Computed values

According to DFT-r2SCAN, Ti2NiPtGa2 (P-6m2) has a N_3d(EF) of Ti in states/(eV·Ti atom) of 0.79, a N_3d(EF) of Ni in states/(eV·Ni atom) of 0.41, a N_5d(EF) of Pt in states/(eV·Pt atom) of 0.21, a N_4s(EF) of Ga in states/(eV·Ga atom) of 0.019 and a N_4p(EF) of Ga in states/(eV·Ga atom) of 0.23.
According to DFT-r2SCAN, La21Mn8C12Sb7 (Fm-3m) has a N_5d(EF) of La in states/(eV·La atom) of 0.62, a N_4f(EF) of La in states/(eV·La atom) of 0.055, a N_3d(EF) of Mn in states/(eV·Mn atom) of 0.69, a N_2p(EF) of C in states/(eV·C atom) of 0.090, a N_5s(EF) of Sb in states/(eV·Sb atom) of 0.004 and a N_5p(EF) of Sb in states/(eV·Sb atom) of 0.042.
At the r²SCAN+rVV10 level, Y6Ge2SiSe3 (C2/m) shows a N_4d(EF) of Y in states/(eV·Y atom) of 0.16, a N_4s(EF) of Ge in states/(eV·Ge atom) of 0.00, a N_4p(EF) of Ge in states/(eV·Ge atom) of 0.20, a N_3p(EF) of Si in states/(eV·Si atom) of 0.19 and a N_4p(EF) of Se in states/(eV·Se atom) of 0.043.
According to DFT-r2SCAN, WMo2PtN (P4/mmm) has a N_5d(EF) of W in states/(eV·W atom) of 0.72, a N_4d(EF) of Mo in states/(eV·Mo atom) of 0.97, a N_5d(EF) of Pt in states/(eV·Pt atom) of 0.35 and a N_2p(EF) of N in states/(eV·N atom) of 0.12.
According to DFT-r2SCAN, HfZrO (P3m1) has a N_5d(EF) of Hf in states/(eV·Hf atom) of 0.32, a N_4d(EF) of Zr in states/(eV·Zr atom) of 0.33 and a N_2p(EF) of O in states/(eV·O atom) of 0.039.
According to DFT-r2SCAN, Y2Co3Ru (P6_3/mmc) has a N_4d(EF) of Y in states/(eV·Y atom) of 0.32, a N_3d(EF) of Co in states/(eV·Co atom) of 0.60 and a N_4d(EF) of Ru in states/(eV·Ru atom) of 0.65.
According to DFT-r2SCAN, Zr2NiIr (P2_1/m) has a N_4d(EF) of Zr in states/(eV·Zr atom) of 0.90, a N_3d(EF) of Ni in states/(eV·Ni atom) of 0.34 and a N_5d(EF) of Ir in states/(eV·Ir atom) of 0.23.
According to DFT-r2SCAN, NbFeRuIr (Pmmm) has a N_4d(EF) of Nb in states/(eV·Nb atom) of 0.36, a N_3d(EF) of Fe in states/(eV·Fe atom) of 0.77, a N_4d(EF) of Ru in states/(eV·Ru atom) of 0.57 and a N_5d(EF) of Ir in states/(eV·Ir atom) of 0.34.
According to DFT-r2SCAN, KLi4Ag3F12 (Im-3) has a N_4d(EF) of Ag in states/(eV·Ag atom) of 2.27 and a N_2p(EF) of F in states/(eV·F atom) of 0.68.
According to DFT-r2SCAN, CaMgGe2 (Pnma) has a N_3d(EF) of Ca in states/(eV·Ca atom) of 0.48, a N_4s(EF) of Ge in states/(eV·Ge atom) of 0.067 and a N_4p(EF) of Ge in states/(eV·Ge atom) of 0.43.
According to DFT-r2SCAN, LiY2Ir (Fm-3m) has a N_4d(EF) of Y in states/(eV·Y atom) of 0.65 and a N_5d(EF) of Ir in states/(eV·Ir atom) of 0.15.
According to DFT-r2SCAN, MgRh6GeAs3 (P-6m2) has a N_4d(EF) of Rh in states/(eV·Rh atom) of 0.58, a N_4s(EF) of Ge in states/(eV·Ge atom) of 0.028, a N_4p(EF) of Ge in states/(eV·Ge atom) of 0.15, a N_4s(EF) of As in states/(eV·As atom) of 0.055 and a N_4p(EF) of As in states/(eV·As atom) of 0.29.
According to DFT-r2SCAN, CrMn2AsN (I-42m) has a N_3d(EF) of Cr in states/(eV·Cr atom) of 0.38, a N_3d(EF) of Mn in states/(eV·Mn atom) of 0.34, a N_4s(EF) of As in states/(eV·As atom) of 0.019, a N_4p(EF) of As in states/(eV·As atom) of 0.27 and a N_2p(EF) of N in states/(eV·N atom) of 0.071.
According to DFT-r2SCAN, Pd (Im-3m) has a N_4d(EF) of Pd in states/(eV·Pd atom) of 1.14.
At the DFT-r2SCAN level, Hf2TiNi3PdAs4 (Pm) shows a N_5d(EF) of Hf in states/(eV·Hf atom) of 0.13, a N_3d(EF) of Ti in states/(eV·Ti atom) of 0.27, a N_3d(EF) of Ni in states/(eV·Ni atom) of 0.13, a N_4d(EF) of Pd in states/(eV·Pd atom) of 0.048, a N_4s(EF) of As in states/(eV·As atom) of 0.004 and a N_4p(EF) of As in states/(eV·As atom) of 0.054.
At the DFT-r2SCAN level, NiTa8Se8 (Pnma) shows a N_3d(EF) of Ni in states/(eV·Ni atom) of 0.72, a N_5d(EF) of Ta in states/(eV·Ta atom) of 0.72 and a N_4p(EF) of Se in states/(eV·Se atom) of 0.13.